With RPBE-D3(0) on r2SCAN+rVV10 geometries, we obtain for one CO$_{2}$ molecule on free-standing monolayer h-BN with a 13-atom hole of the three rings about one B, singly H-terminated at all 9 rim atoms (remark: r2SCAN+rVV10 missed its lab check on the few such cases measured; partly strain, at r2SCAN+rVV10's lattice constant) an activation energy for permeation from the physisorbed state of 0.014 eV.